First-principles data

We ran r²SCAN on orthorhombic Fe$_{48}$Sn$_{15}$Ti (space group Fmm2) and found that its largest atom-resolved magnetic moment is 2.78 μB, its μ_0M_s is 1.63 T and its modulus of the electron spin polarization P(E$_F$) is 34 %.
When Cu7FeV8O32 (space group Cm) is calculated with r2SCAN+U+rVV10 (remark: the magnetic order is undecided), the largest atom-resolved magnetic moment is 3.21 μB, the μ_0M_s is 0.12 T and the energy gain of the FM state over the most stable alternative spin configuration is 0.0 meV per magnetic atom.
We ran r²SCAN on cubic Ca$_{24}$Hf$_3$IrO$_{32}$ (space group Pm-3m) (remark: the magnetic order is undecided) and found that its largest atom-resolved magnetic moment is 0.51 μB, its μ_0M_s is 0.01 T and its energy gain of the FM state over the most stable alternative spin configuration is 0.0 meV per magnetic atom.
We ran r2SCAN+U on orthorhombic Cu$_2$NiO$_6$Te (space group Ibca) and found that its largest atom-resolved magnetic moment is 1.69 μB, its μ_0M_s is 0.00 T and its energy gain of the FM state over the most stable alternative spin configuration is -15 meV per magnetic atom.
When orthorhombic Mn$_3$Ru (space group Cmcm) is calculated with r²SCAN, the largest atom-resolved magnetic moment is 3.65 μB, the μ_0M_s is 0.82 T, the modulus of the electron spin polarization P(E$_F$) is 20 % and the energy gain of the FM state over the most stable alternative spin configuration is -375 meV per magnetic atom.
When rhombohedral LiOSc$_2$ (space group R-3m) is calculated with r²SCAN, the largest atom-resolved magnetic moment is 0.29 μB, the μ_0M_s is 0.00 T, the modulus of the electron spin polarization P(E$_F$) is 0.00 % and the energy gain of the FM state over the most stable alternative spin configuration is -29 meV per magnetic atom.
When orthorhombic Ce$_2$CuGe (space group Pmn2$_1$) is calculated with r²SCAN, the largest atom-resolved magnetic moment is 1.12 μB, the μ_0M_s is 0.35 T, the modulus of the electron spin polarization P(E$_F$) is 78 % and the energy gain of the FM state over the most stable alternative spin configuration is 18 meV per magnetic atom.
We ran r²SCAN on triclinic B$_{24}$O$_{48}$Sc$_7$W (space group P1) (remark: the magnetic order is undecided) and found that its largest atom-resolved magnetic moment is 1.45 μB, its μ_0M_s is 0.04 T and its energy gain of the FM state over the most stable alternative spin configuration is 0.0 meV per magnetic atom.